CsNaMg₂AsP (Imm2, #44) by PBEsol -> electron effective mass m* 0.16 m_e
ScZrSnN (P-3m1) by PET-OMAD-S (machine-learned potential) -> lowest zone-centre optic mode frequency (negative when imaginary) 59.43 1/cm
LiTeF6 (Fm-3m) by HSE06 -> calculated band gap E_g 0.00 eV
HgZnTe₂ (I-42d, #122), at 4.5 GPa by PBEsol (remark: without LO-TO splitting) -> maximum zone-center phonon frequency (no LO-TO splitting) 215 1/cm
CaMn₂As₂ (P-3m1, #164), +2% biaxial strain in the (0001) plane by PBEsol (remark: not the ground state) -> lowest zone-centre optic mode frequency (negative when imaginary) 96.07 1/cm
ScYInGa (P4mm, #99) by rSCAN -> atomic volume 22.5 Å3/atom
LaAuPdGe2 (I-4m2) by MACE-MPA-0 (machine-learned potential) -> lowest zone-centre optic mode frequency (negative when imaginary) 35.02 1/cm
Rb2ZrClI3Br2 (Cm) by mBEEF (remark: doubtful) -> direction-averaged hole mass m_h (harmonic mean) 1.291 m_e